DFT results

tetragonal Cs2PdF4 (P4/mmm), Ba atom occupying a Cs lattice site, on 1 of 8 sublattice sites by revPBE0 (remark: doubtful) => calculated largest energy gap near the Fermi level 2.873 eV
YIr2P2, (100) thin film, about 8 Å thick, orientation given in the ordered crystal's axes, with cobalt in place of the outermost iridium by HSE06 => density of states within about 0.2 eV of the Fermi energy 0.303 states/eV per atom
rhombohedral Al2B3P4As (R3m), (11-20) surface plane, film thickness 5.2 Å by r2SCAN => mean distance to the closest neighbouring atom 2.043 Å, z_max − z_min of the slab's atomic positions 4.486 Å
rutile tin dioxide (P42/mnm), Rh atom occupying a Sn lattice site, on 1 of 16 sublattice sites by rSCAN (remark: doubtful: it includes the strain energy of another functional's geometry) => ΔE_sub 3.6 eV
Sc3Ga2N5 (Immm), (010) surface, 8.9 Å film by HISS => ionization energy 4.9 eV
Ge3Si (Pm), C substituting for Ge (site 3 of 12), 1 in 24 by r2SCAN => a-axis lattice constant 6.773 Å, cell parameter along the b axis 3.918 Å, length of lattice vector c 12.80 Å, mean dopant–neighbour distance over the 4 closest atoms 2.084 Å, relative change in volume per atom -3.655 %
tetragonal ScAgAs2 (P4/nmm), (101) surface plane, film thickness 10.7 Å by PBEsol => vacuum work function 3.5 eV
tetragonal V3Cr5 (P4/mmm) by PBEsol => elastic stiffness c33 448.8 GPa, elastic stiffness c44 62.74 GPa, Poisson's ratio νH in the Hill approximation 0.335, vL (polycrystal) 7.157 km/s, shear sound speed (polycrystalline) 3.567 km/s, elastic-constant Debye temperature TD 524.6 K
PdAu2 (R-3m) by r2SCAN-L (remark: doubtful: it includes the strain energy of another functional's geometry) => enthalpy of formation 0.0 eV atom⁻¹
tetragonal W2Mo (I4/mmm), (101) surface plane, film thickness 11.9 Å by r2SCAN => E_surf 3.9 J m⁻²
2H-molybdenum diselenide, Sn atom occupying a Mo lattice site, on 1 of 8 sublattice sites by PBEsol (remark: doubtful: it includes the strain energy of another functional's geometry) => ΔE_sub 4.6 eV
Ta3Co2Cu (P4/mmm) by HSE06 => average volume per atom 14 Å3/atom
tetragonal K2PtH4 (P42/mnm), (100) surface plane, film thickness 8.3 Å by LDA (remark: doubtful: it includes the strain energy of another functional's geometry) => E_surf 0.3 J m⁻²
orthorhombic Ca2CdO3 (Immm), (001) surface plane, film thickness 5.0 Å by HSE06 => CBM depth below vacuum 1.8 eV
monoclinic Sr5CaO6 (C2/m), P atom occupying an O lattice site (site 2 of 2), on 1 of 24 sublattice sites by r2SCAN => ΔE_sub 6.6 eV
monoclinic Sc6N5 (C2/m), neutral N vacancy (site 3 of 3), 33-atom host supercell, Sc-rich regime by vdW-DF3-opt2 (remark: doubtful: it includes the strain energy of another functional's geometry) => defect formation energy 0.1 eV
orthorhombic Sc2In2GaN5 (Immm) by r2SCAN => calculated largest energy gap near the Fermi level 1.365 eV, calculated highest occupied to lowest unoccupied eigenvalue gap 1.365 eV
tetragonal Au2AgAl (P4/mmm) by PBEsol => lowest zone-center optical phonon frequency (negative if imaginary) 63.21 cm⁻¹
Cu3PSe4 (Pmn21), I substituting for Se (site 3 of 3), 1 in 16 by r2SCAN+D4 => calculated highest occupied to lowest unoccupied eigenvalue gap 0.000 eV
trigonal GaAl2As3 (P3m1), Si atom occupying an As lattice site (next to 1 Al and 3 Ga), on 1 of 12 sublattice sites by r2SCAN => a-axis lattice constant 4.003 Å, length of lattice vector c 9.868 Å, mean dopant–neighbour distance over the 4 closest atoms 2.419 Å, relative change in volume per atom -0.077 %
BaMgLaRuO6 (I-4), Cs substituting for Ba, 1 in 4 by r2SCAN (remark: not the ground state) => ΔE_sub 5.5 eV
monoclinic Na2CoSnO4 (P2/m), Bi atom occupying a Sn lattice site, on 1 of 4 sublattice sites by r2SCAN => a-axis lattice constant 5.495 Å, cell parameter along the b axis 3.157 Å, length of lattice vector c 5.687 Å, mean dopant–neighbour distance over the 6 closest atoms 2.284 Å, relative change in volume per atom 2.561 %
Sc4CS3 (I4/mmm), (100) surface, 12.6 Å film by PBEsol => vacuum work function 3.0 eV
hexagonal CeHg3 (P63/mmc) by LDA (remark: doubtful: it includes the strain energy of another functional's geometry) => enthalpy of formation -0.4 eV atom⁻¹
tetragonal Ti2Ni2Al (P4/mbm), (100) surface plane, film thickness 10.1 Å by HSE06 => vacuum work function 3.8 eV
triclinic AlIn2Se3 (P1) by r2SCAN+D3(BJ) => enthalpy of formation -0.7 eV atom⁻¹
orthorhombic ZrWGe (Pnma) by LDA => density of states within about 0.4 eV of the Fermi energy 0.427 states/eV per atom
Co5Pd3 (R3m), Cu substituting for Co (site 3 of 5), 5% Cu by PBEsol => a-axis lattice constant 2.605 Å, length of lattice vector c 49.96 Å, mean dopant–neighbour distance over the 12 closest atoms 2.539 Å, relative change in volume per atom 0.283 %
CdI2-type nickel dioxide, Be atom occupying an O lattice site, on 1 of 18 sublattice sites by rev-vdW-DF2 => total spin moment per cell 1.999 Bohr magnetons, largest atomic spin magnetic moment 0.553 Bohr magnetons
CaPt3PdB (P6/mmm), neutral B vacancy, 36-atom cell by PBEsol => density of states within about 0.4 eV of the Fermi energy 0.482 states/eV per atom
tetragonal Cu2ZnGeTe4 (I-4), In atom occupying a Zn lattice site, on 1 of 4 sublattice sites by optB88-vdW (remark: doubtful: it includes the strain energy of another functional's geometry) => ΔE_sub 0.4 eV
monoclinic Sc4Al3N7 (C2/m), Ge atom occupying an Al lattice site (site 1 of 2), on 1 of 9 sublattice sites by HSE06 => calculated largest energy gap near the Fermi level 1.729 eV, calculated highest occupied to lowest unoccupied eigenvalue gap 0.000 eV